{"formula": "(111)-oriented silicon in which every top surface atom carries one H atom", "case": "etch step (*Si)GeF3 + H2O(g) → *SiH + GeF3(OH)(g) (H2O breaking the last Ge-Si back bond), lateral cell size: 1.15 nm²", "xc": "r²SCAN+rVV10", "remark": "its k-points omit Γ, so the gap may be too wide", "vacuum-referenced energy of the slab's lowest unoccupied state after reaction and desorption of any volatile product [eV]": -3.62}
{"formula": "reaction Ru(EtCp)(dmpd)* → Ru(dmpd)* + (EtCp)* on Ru(0001) precovered with 0.6 dmpd per nm²", "case": "1.59 nm² cell, dmpd: 2,4-dimethylpentadienyl", "xc": "r²SCAN+rVV10//rev-vdW-DF2", "remark": "the same calculation in rev-vdW-DF2 missed its lab check on clean surfaces' barriers; DFT didn't follow the whole path; the saddle is mainly another motion than the bond's breaking; it binds differently on the clean surface; the clean surface's value is doubtful", "transition-state destabilisation relative to the clean surface, both energies referenced to the gas (positive = less stable) [eV]": 0.64}
{"formula": "otherwise H-covered diamond(001)-2×1", "case": "reaction C2H4(g) → C2H4* (addition to dangling bonds; one C atom bonds to the bare site) at a bare C atom, H on an adjacent C, 1.01 nm² surface cell", "xc": "transition-state theory on rev-vdW-DF2//r²SCAN+rVV10", "remark": "r2SCAN+rVV10 missed its lab check on barriers", "decadic logarithm of the rate per available site in 1/s, from the gas phase over the barrier, at 1 Torr and 700 °C": 2.5, "decadic logarithm of the rate per available site in 1/s, from the gas phase over the barrier, at 1 Torr and 900 °C": 2.6, "decadic logarithm of the rate per available site in 1/s, from the gas phase over the barrier, at 1 Torr and 1100 °C": 2.7}
{"formula": "a-InGaZnO4 at a low density of 5.24 g/cm³", "case": "O atom (bonded to 1 In, 1 Ga and 1 Zn; 3.35 Å from the defect) at an O vacancy holding one H (charge -1; as H on metal; the missing O was bonded to 2 In and 2 Zn; nearest metals In at 1.7 Å, Zn at 1.8 Å, In at 2.1 Å, Zn at 2.3 Å and Ga at 3.4 Å)", "xc": "DFT-r2SCAN", "remark": "such values missed their lab check; a learned potential made the glass; it may ionize in a larger cell; metals trap two of the electrons, and in HSE06 such forms are almost never as stable as charge +1; the sign means little, as η is near 1", "¹⁷O quadrupolar coupling constant C_Q [MHz]": -3.19, "EFG asymmetry parameter η": 0.96}
{"formula": "CH3C(O)2CHC(CH3)O(ads) → CH3C(CH)O(ads) + CH3C(O)O(ads) on Rh(111)", "xc": "rev-vdW-DF2", "breaking C–C bond length in the transition state [Å]": 1.94, "imaginary frequency of the transition state (magnitude, rigid slab) [cm-1]": 458, "net QTAIM charge on the adsorbate in the transition state [e]": -0.98, "zero-point energy correction to the forward activation energy [eV]": -0.03}
{"formula": "Si–H bond cleavage by H2O in the Si(GeH3)3–H cluster model of SiGe in aqueous solution", "case": "in neat water with 3 additional explicit waters, associative route", "xc": "r²SCAN-D4/SMD//B3LYP-D4", "remark": "this method missed its lab check", "G(reactant complex) − G(separated reactants) at 25 °C [kJ/mol]": 21.7, "G(adduct intermediate) − G(separated reactants) at 25 °C [kJ/mol]": 105.0, "G_rel of TS2 (Si-H scission, 2 H transfers, T = 25 °C, isolated reactants as zero) [kJ/mol]": 119.6, "G(product complex) − G(separated reactants) at 25 °C [kJ/mol]": -28.4}
{"formula": "gas-phase dissociative ionization e⁻ + InMe(dmae) → In(dmae) + CH3⁺ + 2 e⁻", "case": "dmae: 2-dimethylaminoethoxo", "xc": "B2GP-PLYP-D3(BJ)//ωB97X-D3(BJ)", "remark": "not checked against measurements", "thermochemical threshold Eth(0 K) [eV]": 10.43}
{"formula": "a free-standing (001) film of 6 cation layers cut from tetragonal (P42/nmc) Hf0.5Zr0.5O2", "case": "indexed on a 3.6 × 3.6 × 5.2 Å cell, Hf and Zr in alternate planes, with 1 × (O replaced by 2 Cl) on each face per 26 Å² cell", "xc": "r²SCAN+rVV10", "remark": "not checked against measurements; the film left that phase as it relaxed, and what it became depends on the search", "average cation Bader charge in cation layer 1 from the surface (averaged over both surfaces) [e]": 2.57, "average cation Bader charge in cation layer 2 from the surface (averaged over both surfaces) [e]": 2.66, "average cation Bader charge in cation layer 3 from the surface (averaged over both surfaces) [e]": 2.66}
{"formula": "amorphous indium gallium zinc oxide with an atomic ratio of In:Ga:Zn = 2:1:2", "case": "O atom (neighbours Zn at 1.95 Å (which has 3 O), Zn at 1.99 Å (4 O), In at 2.07 Å (4 O); 2.84 Å from the defect) at an O vacancy holding one H (charge +1; as H on metal; the missing O was bonded to 1 In, 1 Ga and 2 Zn; nearest metals Zn at 2.0 Å, Zn at 2.0 Å, Ga at 2.2 Å, In at 2.9 Å and Zn at 3.1 Å)", "xc": "DFT-r2SCAN", "remark": "not checked against measurements; a learned potential made the glass; includes a lasting rearrangement of the glass; without the cell's charged background, about 0.2 eV higher per unit of positive charge; with the core hole its sign may differ", "initial-state oxygen 1s core-electron binding energy minus its mean value in the film without defects [eV]": 0.58, "O 1s binding energy shift without final-state effects, relative to the same atom in the absence of the defect [eV]": 0.58}
{"formula": "gaseous Ru(O)H", "case": "name: hydridooxoruthenium", "xc": "r²SCAN-D4//ωB97X-D3(BJ)", "remark": "not checked against measurements", "vertical IP [eV]": 9.24, "EA (vertical) [eV]": 1.27}
{"formula": "aqueous reaction H2O2 + H16GeSi9 (SMILES [SiH2]1[SiH]2[SiH2][SiH]3[SiH2][SiH]1[SiH2][SiH]([SiH2]2)[GeH2]3) → H2O + H16GeOSi9 (SMILES [O]1[GeH2][SiH]2[SiH2][SiH]3[SiH2][SiH]1[SiH2][SiH]([SiH2]3)[SiH2]2)", "case": "1 M undissociated species in pure water, implicit solvent only", "xc": "ωB97M-V/C-PCM//B3LYP-D4", "remark": "checked against only a few measurements", "G(products) − G(reactants) at 25 °C [kJ/mol]": -390.8}
{"formula": "amorphous SiBCN with 8% H (modelled as Si28B24N54C8H10)", "case": "reaction Si-N + H2O → Si-OH + H-N of one molecule with one Si-N bond, at one 1.71 Å bond picked as typical, with the attacked Si bonded to 3 N and 1 C, and the leaving N to 1 H and 2 Si at angles of 114° and 128° to the bond", "xc": "r²SCAN+rVV10", "remark": "the glass is a bond-switching model; this glass's gap and easiest reactions may be those of defects", "ZPE(pre-reaction complex) − ZPE(free molecule) − ZPE(empty glass) [eV]": 0.07}